First-principles data

Formula & Space group & Functional & Result \\
\hline
CrPS4 (chromium phosphorus tetrasulfide) & P-1 & r²SCAN+rVV10 & electron effective mass in a direction tilted 4 degrees from the a axis 1.0 m_e; conduction-band effective mass at 4° to the b direction 6.2 m_e \\
Gd1 Li1 Sn1 & P63mc & r2SCAN meta-GGA & spin polarization P at the Fermi energy 2 % \\
Mn1 Sb2 Zr1 & P-3m1 & r2SCAN meta-GGA & zirconium site moment 0.16 Bohr magnetons; manganese site moment 4.02 Bohr magnetons; antimony site moment -0.07 Bohr magnetons \\
Fe1 Hf1 Pt2 & I4/mmm & r2SCAN meta-GGA & net magnetic moment μ 0.7 μ_B/atom \\
Al1 Cu6 Mn1 & P-6m2 & r2SCAN meta-GGA & max. atomic-sphere spin moment ms 3.94 Bohr magnetons \\
NaVO2(IO3)2·H2O & P21 & r²SCAN+rVV10 & b-axis hole mass mh,b 7.0 m_e; hole effective mass mh* at 5° to the [101] axis 10 m_e; hole effective mass mh* at 6° to the [10−1] axis 31 m_e \\
quaternary Heusler TaFeCoAl & - & r2SCAN meta-GGA & 450 nm reflectance 53 %; 550 nm reflectance 48 %; 633 nm reflectance 46 %; 650 nm reflectance 45 % \\
Cu2 Mg1 Pd2 & C2/m & r2SCAN meta-GGA & volume-normalized absorption cross section of a small nanosphere in water (400–700 nm) 23 μm²/μm³; volume-normalized absorption cross section of a small nanosphere in water (700–1350 nm) 5.6 μm²/μm³ \\
Cr1 Rh1 V1 & P4/nmm & r2SCAN meta-GGA & V/N 13 A^3/atom \\
As1 Au3 Ba2 & Fmmm & r2SCAN meta-GGA & closest Au–As contact distance 2.63 Å; closest Ba–Au contact distance 3.47 Å \\
AlTe & P-6m2 & r²SCAN+rVV10 & G 15.8 GPa; Young modulus 39.1 GPa; Poisson's ratio ν 0.24; calculated density 4.10 g/cc; incompressibility K 21.5 GPa; universal elastic anisotropy (AU) 2.3 \\
Mn1 S5 Sr2 Y1 & Cmc21 & r2SCAN meta-GGA & mean Sr Bader volume 18.7 Å³; mean Y Bader volume 14.5 Å³; mean Mn Bader volume 11.8 Å³; mean S Bader volume 30.3 Å³ \\
C9H8MnO8 & P-1 & r²SCAN+rVV10 & density-of-states mass of conduction electrons 11 m_e; effective DOS Nc (T = 300 K) 9.6e+20 per cm³; energy difference from the first conduction band to the next with the same spin 0.00 eV; hole effective mass 11 m_e; density of states effective mass of holes 11 m_e; 300 K effective density of valence-band states NV 9.1e+20 per cm³ \\
Cu1 O8 P2 Pb2 & C2/m & r2SCAN meta-GGA & E_hull 1 meV/atom; atomisation energy per atom 4.94 eV atom⁻¹; calculated density 5.80 g/cc; spin-orbit-corrected formation energy per atom -1.882 eV atom⁻¹ \\
Ba3 Br2 S4 & C2/c & r²SCAN+rVV10 & electron effective mass at 22° from [101] 0.52 m_e; b-axis electron effective mass 1.3 m_e; electron effective mass at 10° from [10−1] 12 m_e \\
Zr9VO20 & P1 & r²SCAN+U & net magnetic moment μ 0.0 μ_B/atom \\
Fe1 Ti1 Zn1 & I4mm & r2SCAN meta-GGA & closest Ti–Fe contact distance 2.55 Å; closest Fe–Zn contact distance 2.63 Å \\
CaNb3O6 & Immm & r2SCAN meta-GGA & Nb 4d orbital occupancy per atom 3.1; occupied Nb 4d band center relative to the valence band maximum -4.99 eV; O 2p orbital occupancy per atom 4.9; occupied O 2p band center relative to the valence band maximum -6.00 eV \\
Bi6VO12 & R-3 & r2SCAN meta-GGA & wavelength at the reflectance minimum 450 nm; reflectance at the dip 16 % \\
C18H10CrO5 & P-1 & r²SCAN+rVV10 & E_hull 320 meV/atom; atomisation energy per atom 5.52 eV atom⁻¹; calculated density 1.68 g/cc \\
Al3 Ba2 Ga1 In4 & P-4m2 & r2SCAN meta-GGA & volume-normalized absorption cross section of a small nanosphere in water (400–700 nm) 11 μm²/μm³; volume-normalized absorption cross section of a small nanosphere in water (700–1350 nm) 4.7 μm²/μm³ \\
La2Rh3PdSn2 & P3m1 & r2SCAN meta-GGA & unscreened plasma frequency 4.18 eV; root-mean-square Fermi velocity 5.23 ×10⁵ m/s; ρλ 15.6 ×10⁻¹⁶ Ω m²; lowest Drude plasma frequency 3.17 eV; maximum plasma frequency 4.61 eV; resistivity–mean free path product along the best axis 13.5 ×10⁻¹⁶ Ω m² \\
Cu2 Ga1 In1 S4 & I-42m & r²SCAN shifted to the HSE06 gap & refractive index in the long-wavelength limit 2.63; optical permittivity ε_opt 6.90; refractive index n (λ = 589 nm) 2.79; birefringence in the long-wavelength limit 0.082; 589 nm birefringence 0.166; direct absorption onset at α = 1 μm⁻¹ 1.46 eV \\
YRuIr & Imma & r2SCAN meta-GGA & V/N 18 A^3/atom \\
Ga1 I6 K5 & C2/m & r²SCAN+rVV10 & closest Ga–I contact distance 3.37 Å; closest K–I contact distance 3.46 Å \\
Cd1 Li8 Tl3 & Cm & r2SCAN meta-GGA & density of states at the Fermi level with spin-orbit coupling 0.31 per eV per atom \\
Cr1 F8 Mn2 Sr1 & Cmmm & r²SCAN+U & Mn quadrupolar coupling constant CQ (absolute value) 20.3 MHz; highest ν_NQR(Mn) 5.40 MHz; EFG tensor eigenvalue Vzz for Cr -8.89 ×10²¹ V/m²; (Vxx − Vyy)/Vzz at the Cr site 0.02; Cr quadrupolar coupling constant CQ (absolute value) 32.2 MHz; highest ν_NQR(Cr) 16.1 MHz \\
Ti3Rh2Ga3 & P-62m & r2SCAN meta-GGA & unscreened plasma frequency 2.55 eV; root-mean-square Fermi velocity 3.01 ×10⁵ m/s; ρλ 25.1 ×10⁻¹⁶ Ω m²; lowest Drude plasma frequency 1.99 eV; maximum plasma frequency 3.40 eV; resistivity–mean free path product along the best axis 15.3 ×10⁻¹⁶ Ω m² \\
Pb2 Te3 Tl2 & C2/m & r²SCAN+rVV10 & effective mass of electrons 0.17 m_e \\
InVSe2 & Cm & r²SCAN+rVV10 & effective mass of electrons 1.20 m_e \\
Hf4PdGa & P4/mcc & r2SCAN meta-GGA & V/N 20 A^3/atom \\
LaMg4In2 & P42/mnm & r2SCAN meta-GGA & formation energy from the elements -0.3 eV atom⁻¹ \\